Calculated properties

Q: What does r2SCAN on r2SCAN+rVV10 geometries give for a surface O atom (bonded to Si, and to Sn of the adsorbate; 0.1 Å above the adsorbate-free surface's top heavy atom) beside the adsorbed product of the step O-H* + Sn(NMe2)4 → O-Sn(NMe2)3* + HNMe2 on α-cristobalite SiO2(101) with 4.9 Q³ silanols/nm² (surface coverage 0.61 nm⁻²) (remark: the product may have lower forms)?
A: The Bader atomic charge q(O) in the electronic ground state is -1.46 e and the Bader charge of O with the core hole (hole charge included) is -0.83 e.

Task: estimate the r2SCAN on r2SCAN+rVV10 geometries result for a surface O atom (bonded to 3 Hf, and to Hf of the adsorbate; 1.3 Å below the adsorbate-free surface's top heavy atom) beside intact adsorbed HfBr4 on HfO2(-111) (monoclinic, hydroxylated, 2.3 terminal OH nm⁻² + 2.3 bridging OH nm⁻²) (surface coverage 0.76 nm⁻²) (remark: at best metastable, as a reacted form is lower; a bond of the surface opens).
Answer: Bader atomic charge q(O) in the electronic ground state -1.38 e and Bader charge of O with the core hole (hole charge included) -0.84 e